When AlCp adsorbed on Al-terminated θ-CuAl2(001) is calculated with RPBE//rev-vdW-DF2 (remark: the same calculation in rev-vdW-DF2 missed its lab check), the formation energy (against AlCp(g)) is -0.85 eV and the ΔE_f (vs. Al(s), CH₄(g), H₂(g)) is 6.37 eV.

When a single Cl-for-O substitution in an amorphous oxide with cation composition In:Ga:Zn = 2:1:2 (fourfold O site in the pristine host with Zn at 2.01 Å and In at 2.08, 2.19 and 2.24 Å, E_F = E_C, ½Cl₂ and ½O₂ as references) is calculated with HSE06 (relaxed in HSE06) (remark: a learned potential made the glass; not checked against measurements; one site in one model; the ion has left its site, so it's more like an interstitial near a neutral vacancy), the formation energy in charge state -1 is 3.08 eV.

When CCCH₂O adsorbed on the Cu(111) surface is calculated with r2SCAN+rVV10//rev-vdW-DF2 (remark: the same calculation in rev-vdW-DF2 missed its lab check), the energy of formation from CH₄(g), H₂O(g) and H₂(g) is 5.60 eV.

When CH₃C(C)CHC adsorbed on the Ru(0001) surface is calculated with optB88-vdW//rev-vdW-DF2 (remark: the same calculation in rev-vdW-DF2 missed its lab check), the ΔE_f [CH₄(g)/H₂(g) reference] is 3.92 eV.

When N* on Mo(111) is calculated with rev-vdW-DF2 (remark: this method missed its lab check), the ΔE_f [NH₃(g)/H₂(g) reference] is -0.74 eV.

We ran rev-vdW-DF2 on Ti(CH₃C(CH₂)CH₃)Cl₃ adsorbed on the Al-terminated Al₃Ti(110) surface (remark: this method missed its lab check) and found that its formation energy taking Ti(s), CH₄(g), HCl(g) and H₂(g) as the reference states is -2.73 eV.

We ran optB88-vdW//rev-vdW-DF2 on SiClI adsorbed on Si-terminated hexagonal MoSi2(10-11) (remark: the same calculation in rev-vdW-DF2 missed its lab check; the surface itself rearranges) and found that its formation energy ΔE_f with respect to gaseous HCl, SiH₄, HI and H₂ is -2.73 eV.

When CCCCC adsorbed on Al/Rh-terminated RhAl(110) is calculated with RPBE//rev-vdW-DF2 (remark: the same calculation in rev-vdW-DF2 missed its lab check), the ΔE_f [CH₄(g)/H₂(g) reference] is 11.28 eV.

We ran r2SCAN+rVV10//rev-vdW-DF2 on adsorbed H atom on CO-precovered Ir(111), CO precoverage 5.8 × 10¹⁴ cm⁻² (slab area 1.03 × 10⁻¹⁴ cm² per cell) (remark: the same calculation in rev-vdW-DF2 missed its lab check on clean surfaces) and found that its H₂(g)-referenced formation energy is -0.53 eV and its shift in adsorption energy vs. the clean surface (positive if weaker) is 0.09 eV.

When O interstitial in 2:3:1 (In:Ga:Zn) amorphous In-Ga-Zn oxide (site geometry at q = 0: peroxide, O(1)–In 2.11, 2.17 Å, O(2)–In 2.12, 2.12 Å, E_F = E_C, ½O₂ reference) is calculated with DD-PBE0 (remark: a learned potential made the glass; not checked against measurements, and a related check on crystals missed; a single hole may be bound too weakly; one site in one model; a lower form of another sort isn't counted), the formation energy in charge state -1 is -0.12 eV.

We ran DD-PBE0 on N on O's site in amorphous InGaZnO4 (at an O site originally bonded to Ga at 1.84 Å, Zn at 1.96 Å, In at 2.19 Å, Fermi level at the conduction band minimum, against ½N2 and ½O2) (remark: a learned potential made the glass; not checked against measurements, and a related check on crystals missed; one site in one model; includes a lasting rearrangement of the glass) and found that its formation energy in charge state +1 is 6.13 eV and its formation energy in charge state -1 is 3.66 eV.

We ran RPBE//rev-vdW-DF2 on Ir(EtCp) adsorbed on Si-terminated IrSi(011) (axes b < a < c) (remark: the same calculation in rev-vdW-DF2 missed its lab check) and found that its ΔE_f (vs. Ir(s), CH₄(g), H₂(g)) is 7.21 eV.